Simulation summary

formula, symmetry, functional, remark, heat of formation [eV atom⁻¹]
TiMo2Cu, #216, r2SCAN meta-GGA, -, 0.07
ordered In0.2Ga0.8As, #160, GGA-PBEsol, -, -0.27
ZrVSe2Te2, P3m1, HSE06 hybrid DFT, doubtful: it includes the strain energy of another functional's geometry, -0.99
ordered Sn0.5Si2.5C, #38, DFT-LDA, doubtful: it includes the strain energy of another functional's geometry, 0.37
BaAuZn2Si, I4mm, MS2, -, -0.34
SrZn2O3, #71, RPA@r²SCAN, -, -2.14
Fe2NiGa inverse Heusler alloy, -, GGA-PBEsol, -, -0.19
CoNi3Ag2, P2/m, MACE-MPA-0 (machine-learned potential), -, 0.25